formula & symmetry & case & theory & remark & result \\
\hline
Ti6N & C2/m & Hf substituting for Ti, 1 in 24 & r2SCAN+SOC & - & DOS near E$_{F}$ (about ±0.4 eV) 0.829 states/eV per atom \\
Sr4IrO6 & R-3c & Sn substituting for Ir, 1 in 4 & r2SCAN & - & net spin magnetic moment per cell 3 Bohr magnetons; maximum spin magnetic moment on a single atom 0.590 Bohr magnetons \\
SnSi$_{2}$Ge$_{3}$ & P6$_{3}$mc & neutral silicon vacancy (V$_\text{Si}$) (site 2 of 2), 36-atom cell, from the pure elements & MACE-MPA-0 (machine-learned potential) & - & energy of formation 0.27 eV \\
Ti$_{2}$Mo$_{5}$ & R-3m & lead incorporated on the molybdenum sublattice (Pb$_\text{Mo}$) (site 2 of 3), 1 in 20 & HSE06 & doubtful: it includes the strain energy of another functional's geometry & substitution energy 1.58 eV \\